We ran DFT-HSE06 on MgMo2O4 (Cm) and found that its calculated band-gap energy is 1.5 eV.
Measurements on WO3 (P21/c) find a band gap of 2.8 eV (approximate). We ran DFT-HSE06 on h-tungsten(VI) oxide (P6$_{3}$/mcm) and found that its calculated band-gap energy is 2.4 eV.
We ran DFT-HSE06 on NaSbO$_{2}$F$_{2}$ (P2$_{1}$/c) and found that its calculated band-gap energy is 4.5 eV.
We ran DFT-r2SCAN on Sr(IO$_{3}$)$_{2}$·H$_{2}$O (C2/c) and found that its calculated band-gap energy is 4.1 eV.
When columbite-type magnesium metavanadate is calculated with DFT-HSE06, the calculated band-gap energy is 3.6 eV.
We ran r²SCAN+U on Zn3Fe2Al4O12 (C2/m) and found that its calculated band-gap energy is 2.4 eV.
When UBi$_{3}$K$_{3}$S$_{8}$ (R$\bar{3}$m) is calculated with r²SCAN+rVV10, the calculated band-gap energy is 1.0 eV.
When WTl$_{2}$Br$_{8}$ (C2/m) is calculated with DFT-HSE06, the calculated band-gap energy is 0.3 eV.
We ran r²SCAN+rVV10 on C11H10BF2IN2 (P-1) and found that its calculated band-gap energy is 1.8 eV.
We ran DFT-HSE06 on Bi$_{3}$Ba$_{5}$F (I4/mcm) and found that its calculated band-gap energy is 1.0 eV.
We ran DFT-HSE06 on U$_{3}$LaCs$_{2}$O$_{12}$ (R$\bar{3}$m) and found that its calculated band-gap energy is 0.0 eV.
When RaCmF$_{5}$ (C2/c) is calculated with DFT-HSE06, the calculated band-gap energy is 6.9 eV.
When C$_{16}$H$_{16}$N$_{6}$O$_{8}$ (C2) is calculated with DFT-HSE06, the calculated band-gap energy is 4.2 eV.
When NpScCl$_{6}$ (C2/m) is calculated with DFT-HSE06, the calculated band-gap energy is 2.9 eV.
When HgCs$_{4}$As$_{2}$ (R$\bar{3}$m) is calculated with DFT-HSE06, the calculated band-gap energy is 1.3 eV.
When Ga$_{4}$Ta$_{11}$ (P2/m) is calculated with DFT-r2SCAN, the calculated band-gap energy is 0.0 eV.
We ran DFT-r2SCAN on Rh$_{2}$VTa (P4/mmm) and found that its calculated band-gap energy is 0.0 eV.
Experiment gives NbTl3S4 (I-43m) an optical gap of 2.5 eV (optical transmittance edge). We ran DFT-HSE06 on NbTl$_{3}$S$_{4}$ (I$\bar{4}$3m) and found that its calculated band-gap energy is 3.1 eV.
When Bi$_{4}$PaPrSr$_{2}$ (P2/m) is calculated with DFT-HSE06 (remark: 4f levels left out), the calculated band-gap energy is 0.4 eV.
We ran DFT-HSE06 on TlKSeO$_{4}$ (Cmcm) and found that its calculated band-gap energy is 5.0 eV.
We ran DFT-HSE06 on OsBr$_{5}$Cl (P$\bar{1}$) and found that its calculated band-gap energy is 0.7 eV.
We ran DFT-HSE06 on FrMgPO₄·6H₂O (F-43m) and found that its calculated band-gap energy is 6.3 eV.
When Sr2GeSe2S2 (Ama2) is calculated with DFT-HSE06, the calculated band-gap energy is 3.2 eV.
We ran DFT-r2SCAN on UCaSr$_{2}$O$_{6}$ (P2$_{1}$/c) and found that its calculated band-gap energy is 2.5 eV.
When Mg14FeCrO16 (Pmmm) is calculated with DFT-HSE06, the calculated band-gap energy is 2.6 eV.
We ran DFT-r2SCAN on ZnNi$_{4}$Ca$_{2}$P$_{3}$ (P$\bar{4}$m2) and found that its calculated band-gap energy is 0.0 eV.
We ran DFT-HSE06 on C$_{16}$H$_{16}$CuO$_{4}$ (P$\bar{1}$) and found that its calculated band-gap energy is 3.4 eV.
When NbNaRb$_{2}$Te$_{4}$ (I$\bar{4}$2m) is calculated with DFT-HSE06, the calculated band-gap energy is 1.6 eV.
When AcRb$_{3}$O$_{3}$ (Imma) is calculated with DFT-HSE06, the calculated band-gap energy is 2.1 eV.
We ran DFT-r2SCAN on Ga$_{8}$Pt$_{3}$Y$_{3}$ (C2/m) and found that its calculated band-gap energy is 0.0 eV.
We ran DFT-HSE06 on AgAlSe$_{2}$O$_{6}$ (Pna2$_{1}$) and found that its calculated band-gap energy is 4.8 eV.
We ran DFT-HSE06 on Pb2TmSbO6 (C2/m) (remark: 4f levels left out) and found that its calculated band-gap energy is 3.4 eV.